Computed values

Calculations on AlZn<sub>2</sub>O<sub>2</sub>N [Cmc2<sub>1</sub>] with DFT (r2SCAN) yield a spontaneous electric polarisation (P<sub>s</sub>) of 101 μC/cm², an upper-bound estimate of the polarization reversal barrier E<sub>b</sub> of 136 meV atom⁻¹, an upper bound on the polar well depth of 136 meV atom⁻¹, an upper limit on the intrinsic ferroelectric switching field E<sub>sw</sub> of 38.1 MV/cm and an E<sub>nonpolar</sub> − E<sub>polar</sub> of 136 meV atom⁻¹.

Calculations on VGdO<sub>3</sub> [Pc] with r2SCAN+U yield a spontaneous electric polarisation (P<sub>s</sub>) of 57.3 μC/cm² and an upper-bound estimate of the polarization reversal barrier E<sub>b</sub> of 16.5 meV atom⁻¹.

Calculations on InHoBa<sub>2</sub>Se<sub>5</sub> [Cmc2<sub>1</sub>] with r2SCAN+rVV10 (remark: 4f levels left out) yield a spontaneous electric polarisation (P<sub>s</sub>) of 27.8 μC/cm², an upper-bound estimate of the polarization reversal barrier E<sub>b</sub> of 153 meV atom⁻¹, an upper bound on the polar well depth of 153 meV atom⁻¹, an upper limit on the intrinsic ferroelectric switching field E<sub>sw</sub> of 71.4 MV/cm and an E<sub>nonpolar</sub> − E<sub>polar</sub> of 153 meV atom⁻¹.

With DFT (r2SCAN), we obtain for cubic perovskite BZO a spontaneous electric polarisation (P<sub>s</sub>) of 0.0 μC/cm².

Calculations on ordered Mg<sub>0.5</sub>Hg<sub>0.5</sub>S [Pmc2<sub>1</sub>] with DFT (r2SCAN) yield a spontaneous electric polarisation (P<sub>s</sub>) of 54.9 μC/cm², an upper-bound estimate of the polarization reversal barrier E<sub>b</sub> of 97.0 meV atom⁻¹, an upper bound on the polar well depth of 97.0 meV atom⁻¹, an upper limit on the intrinsic ferroelectric switching field E<sub>sw</sub> of 22.5 MV/cm and an E<sub>nonpolar</sub> − E<sub>polar</sub> of 97.0 meV atom⁻¹.

With r2SCAN+rVV10, we obtain for SnSrTeSe [Pmm2] a spontaneous electric polarisation (P<sub>s</sub>) of 27.0 μC/cm², an upper-bound estimate of the polarization reversal barrier E<sub>b</sub> of 29.5 meV atom⁻¹, an upper bound on the polar well depth of 29.5 meV atom⁻¹, an upper limit on the intrinsic ferroelectric switching field E<sub>sw</sub> of 9.1 MV/cm and an E<sub>nonpolar</sub> − E<sub>polar</sub> of 29.5 meV atom⁻¹.

With DFT (r2SCAN), we obtain for Zn<sub>2</sub>BaSi<sub>2</sub>O<sub>7</sub> [Cmcm] a spontaneous electric polarisation (P<sub>s</sub>) of 0.0 μC/cm².

With DFT (r2SCAN), we obtain for MoNb<sub>2</sub>O<sub>8</sub> [P1] a spontaneous electric polarisation (P<sub>s</sub>) of 34.9 μC/cm², an upper-bound estimate of the polarization reversal barrier E<sub>b</sub> of 48.3 meV atom⁻¹, an upper bound on the polar well depth of 48.3 meV atom⁻¹, an upper limit on the intrinsic ferroelectric switching field E<sub>sw</sub> of 26.9 MV/cm and an E<sub>nonpolar</sub> − E<sub>polar</sub> of 48.3 meV atom⁻¹.

Calculations on double perovskite bismuth iron chromium oxide with r2SCAN+U yield a spontaneous electric polarisation (P<sub>s</sub>) of 92.5 μC/cm², an upper-bound estimate of the polarization reversal barrier E<sub>b</sub> of 57.2 meV atom⁻¹, an upper bound on the polar well depth of 30.3 meV atom⁻¹, an upper limit on the intrinsic ferroelectric switching field E<sub>sw</sub> of 25.4 MV/cm and an E<sub>nonpolar</sub> − E<sub>polar</sub> of 30.3 meV atom⁻¹. In experiments on Bi2FeCrO6 (phase not stated), the spontaneous polarisation is 60 μC/cm² (film, along [001], 77 K).

With r2SCAN+U, we obtain for Sr2Fe2O5 [Ima2] a spontaneous electric polarisation (P<sub>s</sub>) of 32.5 μC/cm², an upper-bound estimate of the polarization reversal barrier E<sub>b</sub> of 85.7 meV atom⁻¹, an upper bound on the polar well depth of 85.7 meV atom⁻¹, an upper limit on the intrinsic ferroelectric switching field E<sub>sw</sub> of 49.9 MV/cm and an E<sub>nonpolar</sub> − E<sub>polar</sub> of 85.7 meV atom⁻¹.

With DFT (r2SCAN), we obtain for ZnCaSrP<sub>2</sub> [Cmc2<sub>1</sub>] a spontaneous electric polarisation (P<sub>s</sub>) of 16.4 μC/cm², an upper-bound estimate of the polarization reversal barrier E<sub>b</sub> of 47.0 meV atom⁻¹, an upper bound on the polar well depth of 47.0 meV atom⁻¹, an upper limit on the intrinsic ferroelectric switching field E<sub>sw</sub> of 29.4 MV/cm and an E<sub>nonpolar</sub> − E<sub>polar</sub> of 47.0 meV atom⁻¹.

Calculations on Ga<sub>2</sub>PbO<sub>4</sub> [Ama2] with DFT (r2SCAN) yield a spontaneous electric polarisation (P<sub>s</sub>) of 101 μC/cm², an upper-bound estimate of the polarization reversal barrier E<sub>b</sub> of 159 meV atom⁻¹, an upper bound on the polar well depth of 151 meV atom⁻¹, an upper limit on the intrinsic ferroelectric switching field E<sub>sw</sub> of 56.7 MV/cm and an E<sub>nonpolar</sub> − E<sub>polar</sub> of 151 meV atom⁻¹.